First-principles data

Q: What does optB88-vdW give for In_Sb in Pt2PdSb2 [R-3m, No. 166] (1/14 substitution)?
A: The D(E) averaged from about 0.4 eV below to about 0.4 eV above EF is 0.402 states/eV per atom.

Task: estimate the hybrid DFT (HSE06) result for TlCu4S3 [P4/mmm, No. 123].
Answer: D(E) averaged from about 0.4 eV below to about 0.4 eV above EF 0.351 states/eV per atom

Task: estimate the rev-vdW-DF2 result for Fe substituting for Al in MoSi2-type Au2Al [I4/mmm] (1 in 9).
Answer: D(E) averaged from about 0.4 eV below to about 0.4 eV above EF 0.314 states/eV per atom, spin polarization around the Fermi energy -19.70 %, total spin moment per cell 3.403 μB and maximum spin magnetic moment on a single atom 3.005 μB

Task: estimate the DFT (LDA) result for Mg_Ti (11-fold site) in SnTi2 [P63/mmc, No. 194] (1/24 substitution).
Answer: D(E) averaged from about 0.4 eV below to about 0.4 eV above EF 1.004 states/eV per atom

Task: estimate the GAM result for InAu3Pd2 [Fddd, No. 70].
Answer: D(E) averaged from about 0.4 eV below to about 0.4 eV above EF 0.324 states/eV per atom

Q: What does BEEF-vdW give for BiTi3 [I4/mcm, No. 140]?
A: The D(E) averaged from about 0.4 eV below to about 0.4 eV above EF is 1.110 states/eV per atom.

Q: What does DFT (LDA) give for Au_Ni in CuNiBa6 [P-31c, No. 163] (1/4 substitution)?
A: The D(E) averaged from about 0.4 eV below to about 0.4 eV above EF is 1.006 states/eV per atom.

Task: estimate the DFT (PBEsol) result for V_Pd× (13-fold site) in Pd8Si2S [P-1, No. 2] (33-atom supercell) (remark: doubtful: it relaxed to a cell whose proportions differ from the given one's by over 8%).
Answer: D(E) averaged from about 0.4 eV below to about 0.4 eV above EF 0.398 states/eV per atom

Task: estimate the DFT (r2SCAN) result for AlRu4Nb2Ti [R-3m, No. 166].
Answer: D(E) averaged from about 0.4 eV below to about 0.4 eV above EF 0.545 states/eV per atom

Q: What does DFT (r2SCAN) give for AuPdCa [C2/m, No. 12]?
A: The D(E) averaged from about 0.4 eV below to about 0.4 eV above EF is 0.337 states/eV per atom.

Task: estimate the DFT (PBEsol) result for GeSi4C4Sn [Cm].
Answer: D(E) averaged from about 0.4 eV below to about 0.4 eV above EF 0.106 states/eV per atom

Task: estimate the DFT (r2SCAN) result for Sb_Si (next to 3 Co and 1 Ni) in NiCoHf2Si2 [R3m, No. 160] (1/8 substitution).
Answer: D(E) averaged from about 0.4 eV below to about 0.4 eV above EF 0.688 states/eV per atom, spin polarization around the Fermi energy -31.59 %, total spin moment per cell 2.663 μB and maximum spin magnetic moment on a single atom 0.682 μB

Task: estimate the DFT (PBEsol) result for Nb_Ti in PdTiMg [P4/nmm, No. 129] (1/8 substitution).
Answer: D(E) averaged from about 0.4 eV below to about 0.4 eV above EF 0.565 states/eV per atom

Task: estimate the hybrid DFT (HSE06) result for a neutral Pd vacancy (9-fold site) in Pd3Se [P1] (32-atom cell).
Answer: D(E) averaged from about 0.4 eV below to about 0.4 eV above EF 0.325 states/eV per atom

Task: estimate the DFT (r2SCAN) result for Ni substituting for Fe in FeAl6 [Cmcm] (1 in 4).
Answer: D(E) averaged from about 0.4 eV below to about 0.4 eV above EF 0.355 states/eV per atom

Task: estimate the r2SCAN+rVV10 result for Al2Co3Hf [P-3m1, No. 164].
Answer: D(E) averaged from about 0.4 eV below to about 0.4 eV above EF 0.373 states/eV per atom, spin polarization around the Fermi energy 51.79 % and maximum spin magnetic moment on a single atom 0.972 μB

Q: What does r2SCAN+rVV10 give for Mo3V3B4 [C2, No. 5]?
A: The D(E) averaged from about 0.4 eV below to about 0.4 eV above EF is 0.418 states/eV per atom.

Task: estimate the DFT (r2SCAN) result for ZnPtRhSc [F-43m, No. 216] (remark: doubtful).
Answer: D(E) averaged from about 0.4 eV below to about 0.4 eV above EF 0.369 states/eV per atom

Q: What does hybrid DFT (HSE06) give for In5Pt [I4/mcm, No. 140]?
A: The D(E) averaged from about 0.4 eV below to about 0.4 eV above EF is 0.220 states/eV per atom.

Q: What does DFT (PBEsol) give for a neutral Ti-on-Zn antisite in Ti2Ni9Zn [P4/mmm] (48-atom cell)?
A: The D(E) averaged from about 0.4 eV below to about 0.4 eV above EF is 0.821 states/eV per atom, the total spin moment per cell is 0.001 μB and the maximum spin magnetic moment on a single atom is 0.000 μB.

Task: estimate the r2SCAN+D3(BJ)-ATM+SOC result for Mg3Y3PdCuGa [P3].
Answer: D(E) averaged from about 0.4 eV below to about 0.4 eV above EF 0.686 states/eV per atom

Task: estimate the hybrid DFT (HSE06) result for Nb_V in Al5V4 [I4/mmm, No. 139] (1/12 substitution).
Answer: D(E) averaged from about 0.4 eV below to about 0.4 eV above EF 0.436 states/eV per atom

Q: What does SG4 give for V_Sb× (5-fold site) in RhIrLaSb2 [P4/nmm, No. 129] (30-atom supercell)?
A: The D(E) averaged from about 0.4 eV below to about 0.4 eV above EF is 0.659 states/eV per atom.

Task: estimate the r2SCAN+D3(BJ) result for TiClI2 [Ama2, No. 40].
Answer: D(E) averaged from about 0.4 eV below to about 0.4 eV above EF 0.463 states/eV per atom, spin polarization around the Fermi energy 93.62 % and maximum spin magnetic moment on a single atom 0.886 μB